Computed values

Compound; Space group; Case; Functional; Remark; Result
gaseous Cu(acac)(PMe3); -; name: (acetylacetonato)(trimethylphosphine)copper; binary-encounter-Bethe (BEB) theory on Hartree-Fock orbitals with an ωB97M-V threshold; "not checked against measurements; its ionization threshold is unsure"; "Maxwellian electron-impact ionization rate coefficient at Te = 2 eV 8.5e-16 m³/s; Maxwellian electron-impact ionization rate coefficient at Te = 3 eV 5.4e-15 m³/s; Maxwellian electron-impact ionization rate coefficient at Te = 5 eV 3.3e-14 m³/s; Maxwellian electron-impact ionization rate coefficient at Te = 10 eV 1.7e-13 m³/s"
α-cristobalite SiO2(101) with 4.9 single silanols per nm²; -; "surface O atom (bonded to H and Si, and to Ni of the adsorbate; donating an H bond to O; 0.3 Å below the adsorbate-free surface's top heavy atom) beside the adsorbed product of the step Ni(CO)4 → Ni(CO)3* + CO, coverage 0.61 per nm²"; r2SCAN+rVV10; the product may have lower forms; "d(O–H) 0.97 angstrom; d(O–Si) 1.65 angstrom; d(O–Ni_ads) 2.16 angstrom; H···O distance as donor D in D–H···O 2.18 angstrom"
Ru(0001) (clean); -; "band of the Ru-O stretch of O bonded to Mo and Ru (mixed with the Mo-Cl stretch of Cl bonded to Mo; one mode per cell) at the reacting site after the step MoO2Cl2 → MoOCl2* + O*, 1.0 nm² per periodic cell"; rev-vdW-DF2; "such values missed their lab check in r2SCAN+rVV10; the product may have lower forms"; ν̃_harm 358 cm⁻¹
amorphous GaZnO_x (Ga/Zn = 1/1); -; "H atom (neighbours Zn at 1.64 Å (which has 3 O), Ga at 1.79 Å (2 O); nearest O at 2.63 and 2.65 Å) at an O vacancy holding one H (charge -1; as H on metal; the missing O was bonded to 2 Ga and 1 Zn; nearest metals Ga at 1.4 Å, Ga at 2.0 Å, Zn at 2.0 Å, Ga at 3.3 Å and Ga at 3.5 Å)"; HSE06 on r2SCAN geometries; "such values missed their lab check, which had only other elements; a learned potential made the glass; metals trap two of the electrons; includes a lasting rearrangement of the glass"; "NQCC C_Q for ²H 0.070 MHz; asymmetry ηQ of the quadrupole coupling tensor 0.34"
Ni3Si; Pm-3m; Mn on Ni's site; DFT-r2SCAN; -; "QTAIM atomic charge q(Mn) 0.64 e; local magnetic moment on Mn 3.23 μB; V_rel 3.6 Å3; shortest Mn-Ni interatomic distance 2.45 angstrom; shortest Mn-Si interatomic distance 2.55 angstrom"
bulk NiF2; P42/mnm; etch reaction NiF2(s) + 2 HCOOH(g) → Ni(HCOO)2(g) + 2 HF(g); HSE06-D3(BJ)//r2SCAN+rVV10; "only r2SCAN+rVV10 has a lab check's verdict; another spin state is close in energy"; ΔE_overall per atom removed 2.48 eV
near-interfacial V_O defect with one Se atom added, a-SiO2 on a-InGaZnO4; -; within non-crystalline InGaZnO4, 0.8 Å from interface no. 1; TASK; "one site in one model; a metastable level in HSE06; the same calculation in HSE06 missed its lab check"; (+2/+1) charge transition level above the VBM of amorphous InGaZnO4 1.14 eV
bilayer of GaSe-type Ga2SSe (S-Ga-Ga-Se from the bottom) sliding from AbbA BaaB to AbbA CbbC stacking; -; site order: bottom to top, uppercase = anion; DFT (LDA); not checked against measurements; peak interlayer shear stress (out of AbbA BaaB stacking) 279 MPa
amorphous InGaO_x (In/Ga = 1/5); -; "O atom (bonded to 1 In and 2 Ga; 3.44 Å from the defect) at interstitial H (charge -1; as H on metal; nearest metals Ga at 1.6 Å, Ga at 1.7 Å, Ga at 2.7 Å, Ga at 3.1 Å and Ga at 3.1 Å)"; LAK on r2SCAN geometries; "such values missed their lab check; a learned potential made the glass; usually not the lowest form at this charge"; C_Q (e²qQ/h) of ¹⁷O 5.60 MHz
amorphous In-Ga-Zn-O (In:Ga:Zn = 10:1:1); -; "O atom (bonded to 3 In; 3.99 Å from the defect) at an O vacancy (charge +2; the missing O was bonded to 2 In and 1 Zn; nearest metals Zn at 2.2 Å, In at 2.3 Å, In at 2.9 Å, Ga at 3.0 Å and In at 3.6 Å)"; LAK on r2SCAN geometries; "such values missed their lab check; a learned potential made the glass"; C_Q (e²qQ/h) of ¹⁷O 3.71 MHz
niobium mononitride; P-6m2, No. 187; vacancy-mediated Os diffusion, replacing nitrogen, with a nitrogen-site vacancy as its partner; optB86b-vdW on r2SCAN geometries; "not checked against measurements; may not be converged with the cell's size"; solute–vacancy binding enthalpy at 0 K (positive when the pair is bound) 1.90 eV
zinc(II) oxide; -; S-Cu pair (S_O–Cu_Zn), charge +1, spin 1, about Cs symmetry, nucleus: O with 1 Cu at 1.88 Å and 3 Zn at 1.98 to 2.02 Å, 1.88 Å from the atom with the most spin, mean of 2 alike; PBEsol on HSE06 geometries; another electronic state than HSE06's; "a_iso(¹⁷O) -8.62 MHz; A_dip(¹⁷O) (A∥ = A_iso + 2A_dip) -8.09 MHz; ¹⁷O quadrupolar coupling constant CQ -1.35 MHz; net unpaired spin inside the atomic Voronoi polyhedron 0.148 electrons"
hafnia; Pca21, No. 29; Zr substitutional on Hf, charge -1, spin 1/2, about C1 symmetry, nucleus: O with 2 Hf at 2.02 to 2.07 Å and 1 Zr at 2.16 Å, 2.16 Å from the atom with the most spin; DD-PBE0 on HSE06 geometries; the electron may be partly the host's own; "a_iso(¹⁷O) 3.86 MHz; A_dip(¹⁷O) (A∥ = A_iso + 2A_dip) -1.80 MHz; ¹⁷O quadrupolar coupling constant CQ 1.39 MHz; net unpaired spin inside the atomic Voronoi polyhedron 0.037 electrons"
RhCl(PF3)2(a) → Rh(PF3)2(a) + Cl(a) on the Rh(211) surface with a preadsorbed aluminum density of 5.6 atoms/nm²; -; slab cell with a surface area of 1.78 nm²; rev-vdW-DF2; "this method missed its lab check on clean surfaces' barriers; an adsorbed state may be short-lived; it may split as it lands"; Ea from the adsorbed reactant 0.01 eV
amorphous InZnO_x (In/Zn = 1/2); -; "O atom (neighbours Zn at 1.98 Å (which has 4 O), In at 2.06 Å (5 O), In at 2.10 Å (5 O); 2.53 Å from the defect) at an O vacancy (charge 0; the missing O was bonded to 2 In and 2 Zn; nearest metals In at 2.0 Å, Zn at 2.0 Å, Zn at 2.1 Å, In at 2.4 Å and Zn at 3.4 Å)"; r2SCAN with a full core hole; "such values missed their lab check; a learned potential made the glass; it may ionize in a larger cell"; "defect-induced shift of the same atom's O K-edge onset -0.08 eV; shift in the center of gravity of the O K-edge absorption relative to the same atom without the defect -0.12 eV"
aluminum antimonide; -; Ag in an interstitial position, under the most favourable growth conditions for the dopant, Δμ_Ag = 0 eV relative to the elemental phase; r2SCAN+rVV10 with HSE06 band edges; "a lower state may be missing; the guest may have taken a host atom's site; not checked against measurements"; E_form at the VBM (q = -1) 3.30 eV
aqueous-phase Si–O bond scission by H3PO4 + H3O⁺ in the SiO2 model cluster Si(OH)2F-OSi(OH)3; -; associative mechanism, 3 additional explicit waters, preformed etchant complex at 1 mol/L; PBE0-D3(BJ)/SMD//B3LYP-D4; "this method missed its lab check; the change with temperature is unreliable"; "log10(k_Eyring/s⁻¹) per bond at 80 °C with 1 mol/L pre-associated etchant 2.1; log10(k_Eyring/s⁻¹) per bond at 160 °C with 1 mol/L pre-associated etchant 1.7"
α-In2Se3-type GaInTe3 monolayer ordered Te-Ga-Te-In-Te upward; -; reversed state with the fourfold cation uppermost, in-plane lattice held at the polar value, polar state having the fourfold cation beneath; DFT (LDA); "not checked against measurements; the reversed form is unstable"; "valence-band maximum (VBM) vs. vacuum above the slab -4.739 eV; conduction band edge with respect to the vacuum level above the slab -4.538 eV"
amorphous In-Zn oxide (In:Zn = 1:5); -; "O atom (of a hydroxyl; neighbours Zn at 2.01 Å (which has 4 O), Zn at 2.06 Å (4 O), In at 2.17 Å (5 O); H at 0.999 Å; 1.0 Å from the defect) at an O vacancy holding two H (charge +2; as one H on metal and a hydroxyl; the missing O was bonded to 4 Zn; nearest metals Zn at 1.9 Å, Zn at 2.0 Å, Zn at 2.2 Å, Zn at 2.4 Å and Zn at 2.7 Å)"; DFT-r2SCAN; "such values missed their lab check; a learned potential made the glass"; "C_Q (e²qQ/h) of ¹⁷O -4.83 MHz; asymmetry ηQ of the quadrupole coupling tensor 0.45"
amorphous InZnO_x (In/Zn = 5/1); -; "In atom (bonded to 6 O; 3.63 Å from the defect) at an O vacancy holding one H (charge +1; as H on metal; the missing O was bonded to 3 In; nearest metals In at 2.1 Å, In at 2.3 Å, In at 2.4 Å, Zn at 3.1 Å and In at 3.8 Å)"; DFT-r2SCAN; "such values missed their lab check, which had only other elements; a learned potential made the glass"; "¹¹⁵In NMR quadrupolar coupling parameter C_Q 319 MHz; asymmetry ηQ of the quadrupole coupling tensor 0.75"
a-Y2O3; -; reaction Y-O + NH3 → Y-NH2 + H-O of one molecule with one Y-O bond, at one 2.33 Å bond picked for a low product, with the attacked Y bonded to 7 O, and the leaving O to 4 Y at angles of 103°, 132° and 139° to the bond, with the molecule beside it, before it reacts; r2SCAN+rVV10; "a learned potential made the glass; other bonds change too"; "leaving-group distance d(Y–O_lg) at the attacked Y 4.12 angstrom; r(Y_attacked–N_molecule) 2.80 angstrom; d(N_molecule–H_transferred) 1.03 angstrom; O(leaving)–H(transferred) distance 1.92 angstrom"
zinc blende AlN with Li on 12.5% of the cation sites and Hf on 25% of the cation sites; -; stress-free, one quasi-random Al30Hf12Li6N48 cell; DFT-PBEsol; not checked against measurements; energy relative to the wurtzite phase 146.7 meV per formula unit
silicon carbide; F-43m, No. 216; under uniaxial compression along [111], all other stress components relaxed; DFT-r2SCAN; -; "bond distance r_Si–C (bond stretched most by the load, compressive strain 22%) 1.875 angstrom; bond distance r_Si–C (bond stretched most by the load, compressive strain 24%) 1.885 angstrom; bond distance r_Si–C (bond stretched most by the load, compressive strain 26%) 1.898 angstrom; bond distance r_Si–C (bond stretched most by the load, compressive strain 28%) 1.930 angstrom"
ZB ZnS(110) at a coverage of 1 H2S per top-layer Zn (2/3 as H2S*, 1/3 as SH* + H*); -; "band of the S-H stretch of SH bonded to Zn (mixed with the free S-H stretch of hydrogen-bonded SH2 bonded to Zn; one mode per cell), 1.2 nm² per periodic cell"; r2SCAN+rVV10; -; "ν̃_harm 2644 cm⁻¹; harmonic frequency of the deuterated isotopologue (D replacing H) 1898 cm⁻¹"
bare (110)-oriented GaAs substrate; -; "etch step *GaF + F2(g) → *GaF-F + F (on 1 As), where F is shared with Ga (F2 splitting its F-F bond; once the site has reacted with 1 F2), A_cell = 1.35 nm²"; rev-vdW-DF2//r2SCAN+rVV10; "not checked against measurements; a barrierless path may exist; a higher saddle may lie on the way; a lower path may exist; the molecule first splits at other atoms; the saddle covers only a later part of the step; the saddle covers only part of the step"; reverse barrier 0.03 eV
Ge(100)-(2×1), with one H on each dimer atom; -; "N atom (in C8H24N4Ta; bonded to 2 C and Ta; N-C 1.45 Å, N-Ta 1.97 Å; one of 3 alike) of the adsorbed product of the step Ge-H* + Ta(NMe2)5 → Ge-Ta(NMe2)4* + HNMe2, coverage 0.78 per nm²"; r2SCAN ΔSCF on r2SCAN+rVV10 geometries; "not checked against measurements; the product may have lower forms"; "nitrogen 1s core-level binding-energy shift relative to N bonded to 2 C and Ta in gaseous Ta[N(CH3)2]5, mean of 5 atoms of this kind 0.42 eV; initial-state contribution to the N 1s core-level binding-energy shift relative to N bonded to 2 C and Ta in gaseous Ta(NMe2)5, averaged over 5 such atoms 1.81 eV; final-state (screening) part of the N 1s shift relative to N bonded to 2 C and Ta in gaseous Ta(NMe2)5, a mean over 5 such atoms -1.39 eV"
adlayer of atomic C on Al-terminated D023-ZrAl3(110); -; slab cell with a surface area of 1.47 nm²; rev-vdW-DF2; not checked against measurements; average formation energy per adsorbate with respect to CH4 and H2 gases, 0.7 adsorbates/nm² 1.89 eV
reaction CHCHC* → CHC* + CH* on Al/Cu-terminated η2-CuAl(001) (axes b < c < a); -; -; rev-vdW-DF2; not checked against measurements; ΔEr (each adsorbed species calculated separately) 0.50 eV
amorphous InGaO_x (In/Ga = 2/1); -; "Ga atom (with a share of the trapped electrons; neighbours O at 1.85, 1.85 and 1.88 Å; nearest metal In at 2.64 Å; 2.77 Å from the defect) at interstitial H (charge -1; as a hydroxyl; nearest metals In at 2.5 Å, In at 2.7 Å, In at 2.7 Å, In at 2.7 Å and In at 2.8 Å)"; DFT-r2SCAN; "such values missed their lab check; a learned potential made the glass; metals trap two of the electrons, and in HSE06 such forms are almost never as stable as charge +1; includes a lasting rearrangement of the glass"; "gallium-71 quadrupolar coupling C_Q 8.3 MHz; asymmetry ηQ of the quadrupole coupling tensor 0.56"
P substituting for Cu at the coincidence interface of Al-terminated θ-CuAl2(001) with Ti(0001); -; areal solute density 1/1.08 nm⁻², commensurate 3:15 surface cells, θ = 15°, ε(Ti) = 0.1%, -3.6%; DFT-PBEsol; "not checked against measurements; an idealized interface, with no sites tried inside the Ti; the partner has distorted; the interface was relaxed in a higher electronic state; the solute relaxes over 1 Å off that site"; min E_seg vs. substitutional solute in bulk CuAl2 (E_seg < 0: segregation favored) -1.75 eV
C; Fd-3m; interstitial C next to interstitial H, net spin 0 μB at charge +1 and 1 μB at charge 0; HSE06 + one-dimensional multiphonon theory; "other routes probably dominate; such values missed their lab check badly, and real capture can be far faster"; "hole-capture cross section of the 0 charge state at room temperature, direct multiphonon process 3.2e-23 cm²; hole-capture cross section of the 0 charge state at 150 K, direct multiphonon process 3.5e-23 cm²; hole-capture cross section of the 0 charge state at 450 K, direct multiphonon process 4.9e-23 cm²; hole trapping coefficient at room temperature via direct multiphonon emission, trap charge state 0 prior to capture 4.8e-16 cm³/s; Ea(σp) near 300 K, q = 0 before capture 0.01 eV"
HfZrO4; Pc; La on Zr's site next to a vacancy of O, on the O site with 1 Hf + 2 Zr neighbours at a mean 2.11 Å, net spin 0 μB at charge -1 and 1 μB at charge -2; DD-r2SCAN + one-dimensional multiphonon theory with HSE06 coupling; "one charge is never the lowest (negative U); such values missed their lab check badly, and real capture can be far faster"; electron capture cross section by direct multiphonon emission at room temperature for the defect in charge state -1 4.8e-17 cm²